With HSE06-D3(BJ)//r2SCAN+rVV10, we obtain for the reaction Si-H* + aniline → Si-NHPh* + H2 on SiO2(101) (α-cristobalite, 4.9 Si-H/nm²) (1.63 nm² cell) (remark: r2SCAN+rVV10 missed its lab check on barriers) an activation barrier (from the adsorbed state) of 1.94 eV and a transition-state energy (relative to the separated reactants) of 1.39 eV.